vdW-DF-cx run on Sc5SbTe4 [I4/m] (remark: doubtful: it includes the strain energy of another functional's geometry) finished: formation energy per atom = -1.16 eV/atom
MS1 run on La2AsSe [I41/amd, no. 141], (001) face, 12.1 Å film (remark: doubtful) finished: workfunction = 2.54 eV
r2SCAN run on RbHS [Cmcm] finished: calculated Eg^dir = 3.602 eV
PBEsol run on AuIn8 [I4/mmm] finished: unit-cell edge length a = 9.823 Å, cell parameter along the c axis = 4.494 Å, theoretical density = 8.544 g/cc, mean distance to the closest neighbouring atom = 3.152 Å, shortest interatomic distance = 3.116 Å
HSE06 run on Hf2Zr3C2N3 [Cm, no. 8], neutral vacancy on the Zr sublattice (next to 3 C and 3 N), 30-atom cell finished: DOS within ~0.4 eV of EF = 0.178 states/eV per atom
r2SCAN run on Mg2YIn3 [Cmmm, no. 65] finished: mean atomic volume = 23.6 Å^3/atom
HISS run on PtPd9Au2 [P4/mmm, no. 123] finished: DOS within ~0.4 eV of EF = 0.904 states/eV per atom
PBEsol run on PtPd2Ge4 [R-3m] (remark: without LO-TO splitting) finished: ω_max(Γ) = 219 cm^-1
HSE06 run on ordered Pt3Ge1.5Si0.5 [C2/m, no. 12], substitutional Pd impurity at the Pt site (next to 3 Ge, 5 Pt and 2 Si), 1 in 18 finished: DOS within ~0.4 eV of EF = 0.285 states/eV per atom
r2SCAN run on Zr5Ti3N8 [Cmm2], Ta substituting for Zr (site 1 of 4), 1 in 10 finished: DOS within ~0.4 eV of EF = 0.377 states/eV per atom
r2SCAN run on ordered Cd0.6Hg0.4Te [Imm2, no. 44], (100) face, 4.6 Å film finished: calculated Eg^dir = 1.985 eV
BEEF-vdW run on Ti2VC2 [C2/m], (001) surface, 22.1 Å film finished: workfunction = 3.23 eV
HSE06 run on KTaO3 [Pm-3m, no. 221], substitutional Se impurity at the O site, 1 in 24 finished: calculated widest DOS gap near the Fermi level EF = 2.704 eV, calculated E_gap (HOMO-LUMO) = 2.704 eV; vs observed: undoped KTaO3 (cubic perovskite, Pm-3m): band gap = 3.65 eV (77 K, second of two analyses of same data, Faraday effect)
HSE06 run on Mo8Ga40Ge [R-3, no. 148], neutral B in an interstitial position, 49-atom cell, from the pure elements (remark: doubtful: it includes the strain energy of another functional's geometry) finished: formation energy E_f = 0.88 eV
r2SCAN run on HfZr2TiN4 [C2/m, no. 12], neutral vacancy on the N sublattice (next to 1 Hf, 2 Ti and 3 Zr), 32-atom cell, from the pure elements finished: formation energy E_f = 3.33 eV
r2SCAN run on Cs2PbBrI3 [Immm] finished: directional harmonic mean hole mass ⟨1/mh*⟩⁻¹ = 0.315 m_0
HSE06 run on Cu2HgGeS3Te [Cm, no. 8], (010) face, 11.9 Å film finished: E_surf = 0.31 J m-2
r2SCAN run on TaPt2 [Immm], (110) surface, 11.4 Å film finished: DOS within ~0.2 eV of EF = 0.460 states/eV per atom
vdW-DF3-opt1 run on Sc2S [P63mc, no. 186], neutral vacancy on the Sc sublattice (site 2 of 2), 24-atom cell, Sc-rich (remark: doubtful: it includes the strain energy of another functional's geometry) finished: formation energy E_f = 2.33 eV
HSE06 run on perovskite SrHfS3 finished: calculated Eg^dir = 2.320 eV
PBEsol run on Bi3SbTe6 [P21/m, no. 11], (010) face, 4.3 Å film finished: calculated E_gap = 1.17 eV
optB88-vdW run on TaNb2Ru3GeSi2 [Amm2] (remark: doubtful: it includes the strain energy of another functional's geometry) finished: energy of mixing ΔE_mix (reference states: Ta3Ru3GeSi2 and Nb3Ru3GeSi2, both in space group P-62m) = -1.257 meV per atom
r2SCAN run on Ga4P2AsSb [P2221, no. 17], substitutional Si impurity at the As site, 1 in 4 finished: substitution energy = 1.55 eV
AM05 run on Ta6RhSb [P-4m2] finished: calculated E_gap = 0.00 eV
PET-OMat-S (machine-learned potential) run on Hf5MoRu4 [P4/mmm, no. 123] finished: lowest optical phonon frequency at Γ (imaginary shown as negative) = 44.11 cm^-1
r2SCAN run on MgPt7Ge2Bi2 [Fmmm, no. 69] finished: unit-cell edge length a = 5.593 Å, cell length b = 5.595 Å, cell parameter along the c axis = 30.19 Å
rev-vdW-DF2 run on SeS3 [P1] finished: B0 = 14 GPa
r2SCAN run on CoPt2Ni2 [R3m, no. 160], neutral vacancy on the Co sublattice, 35-atom cell finished: DOS within ~0.4 eV of EF = 0.887 states/eV per atom, spin polarization around the Fermi energy = -58.47 %, net spin magnetic moment per cell = 27.47 μ_B, maximum spin magnetic moment on a single atom = 2.181 μ_B
vdW-DF3-opt2 run on TiRhCu [I4mm, no. 107] finished: DOS within ~0.2 eV of EF = 0.496 states/eV per atom, mean Fermi velocity ⟨vF⟩ = 2.861 10⁵ m/s
optB88-vdW run on HfSbSe4 [C2/m, no. 12], 2D sheet, 2 layers finished: workfunction = 6.12 eV
BLYP run on Ca4In3 [R-3, no. 148], neutral vacancy on the Ca sublattice (next to 2 Ca and 6 In), 28-atom cell finished: DOS within ~0.4 eV of EF = 0.594 states/eV per atom
PBEsol run on In3NAsSb [Imm2], Al substituting for In (site 1 of 3), 1 in 15 (remark: doubtful: it relaxed to a cell whose proportions differ from the given one's by over 8%) finished: substitution energy = -1.00 eV